Computed values

At the r²SCAN+rVV10 with HSE06 band edges level, a potassium zinc fluoride (100)/K2MgH4 (001) heterostructure shows a valence offset (film less substrate) of -1.67 eV and a conduction offset (film less substrate) of 0.106 eV.

At the r²SCAN+rVV10 with HSE06 band edges level, a lithium fluoride (100)/lanthanum fluoride selenide (10-10) heterostructure shows a valence offset (film less substrate) of -4.55 eV and a conduction offset (film less substrate) of 4.85 eV.

According to r²SCAN+rVV10 with HSE06 band edges, Ibam SiSe2(110) on I4/mmm Bi2O2Se(103) has a valence offset (film less substrate) of -0.749 eV and a conduction offset (film less substrate) of 0.960 eV.

According to r²SCAN+rVV10 with HSE06 band edges, Fm-3m PbTe(100) on Fm-3m MgO(100) has a valence offset (film less substrate) of 1.96 eV and a conduction offset (film less substrate) of -4.35 eV.

At the r²SCAN+rVV10 with HSE06 band edges level, a calcium zirconate (010)/La4Ti3O12 (10-14) heterostructure shows a valence offset (film less substrate) of -0.847 eV and a conduction offset (film less substrate) of 0.291 eV.

At the r²SCAN+rVV10 with HSE06 band edges level, a lead iodide (0001) [4H polytype]/cesium dichloroiodide (12-32) heterostructure shows a valence offset (film less substrate) of 0.0303 eV and a conduction offset (film less substrate) of -0.977 eV.

At the r²SCAN+rVV10 with HSE06 band edges level, a barium fluoride (111)/arsenic trisulfide (010) heterostructure shows a valence offset (film less substrate) of -2.85 eV and a conduction offset (film less substrate) of 3.28 eV.

According to r²SCAN+rVV10 with HSE06 band edges, a barium magnesium niobate (0001)/aluminum carbide (0001) heterostructure has a valence offset (film less substrate) of -2.26 eV and a conduction offset (film less substrate) of -0.143 eV.

At the r²SCAN+rVV10 with HSE06 band edges level, an yttrium niobate (010)/lanthanum niobate (22-1) heterostructure shows a valence offset (film less substrate) of -0.694 eV and a conduction offset (film less substrate) of -0.772 eV.

At the r²SCAN+rVV10 with HSE06 band edges level, a monoclinic hafnium oxide (11-1)/MgSe2 (100) heterostructure shows a valence offset (film less substrate) of -2.64 eV and a conduction offset (film less substrate) of 0.364 eV.

According to r²SCAN+rVV10 with HSE06 band edges, P63/mmc BN(0001) on P63/mmc InGaO3(0001) has a valence offset (film less substrate) of 2.74 eV and a conduction offset (film less substrate) of 4.96 eV.

At the r²SCAN+rVV10 with HSE06 band edges level, a magnesium fluoride (101)/AlO2H (100) heterostructure shows a valence offset (film less substrate) of -2.96 eV and a conduction offset (film less substrate) of -1.18 eV.

At the r²SCAN+rVV10 with HSE06 band edges level, a sodium chloride (100)/barium metaniobate (021) heterostructure shows a valence offset (film less substrate) of -0.0207 eV and a conduction offset (film less substrate) of 2.32 eV.

At the r²SCAN+rVV10 with HSE06 band edges level, Fm-3m CsF(100) on P3121 BaZnO2(10-12), fit 2 shows a valence offset (film less substrate) of -2.47 eV and a conduction offset (film less substrate) of 0.900 eV.

At the r²SCAN+rVV10 with HSE06 band edges level, a rubidium chloride (100)/calcium orthostannate (010) heterostructure, fit 3 shows a valence offset (film less substrate) of -1.23 eV and a conduction offset (film less substrate) of 0.591 eV.

According to r²SCAN+rVV10 with HSE06 band edges, a RbPrSe2 (10-14)/hafnium disulfide (0001) heterostructure (remark: 4f levels left out) has a valence offset (film less substrate) of 1.35 eV and a conduction offset (film less substrate) of 2.02 eV.

At the r²SCAN+rVV10 with HSE06 band edges level, a magnesium bromide (0001)/thulium oxysulfide (0001) heterostructure (remark: 4f levels left out) shows a valence offset (film less substrate) of -2.43 eV and a conduction offset (film less substrate) of -1.11 eV.

According to r²SCAN+rVV10 with HSE06 band edges, a cesium bromide (110)/cesium dichloroiodide (01-12) heterostructure has a valence offset (film less substrate) of 0.273 eV and a conduction offset (film less substrate) of 2.63 eV.

According to r²SCAN+rVV10 with HSE06 band edges, a lithium fluoride (100)/magnesium cyanamide (11-20) heterostructure has a valence offset (film less substrate) of -4.12 eV and a conduction offset (film less substrate) of 2.70 eV.

According to r²SCAN+rVV10 with HSE06 band edges, a sodium fluoride (100)/silver pertechnetate (001) heterostructure has a valence offset (film less substrate) of -1.51 eV and a conduction offset (film less substrate) of 4.80 eV.

At the r²SCAN+rVV10 with HSE06 band edges level, a zinc selenide (111)A/potassium tetrachloropalladate(II) (100) heterostructure shows a valence offset (film less substrate) of 1.64 eV and a conduction offset (film less substrate) of 0.930 eV.

At the r²SCAN+rVV10 with HSE06 band edges level, F-43m GaAs(110) on R-3m RbLaO2(10-14) shows a valence offset (film less substrate) of 1.41 eV and a conduction offset (film less substrate) of -2.03 eV.

At the r²SCAN+rVV10 with HSE06 band edges level, a gallium antimonide (110)/Ba4Ta2O9 (0001) heterostructure, fit 2 shows a valence offset (film less substrate) of 1.94 eV and a conduction offset (film less substrate) of -3.05 eV.

At the r²SCAN+rVV10 with HSE06 band edges level, Fm-3m LiF(100) on Fm-3m MgSe(100) shows a valence offset (film less substrate) of -5.64 eV and a conduction offset (film less substrate) of 3.67 eV.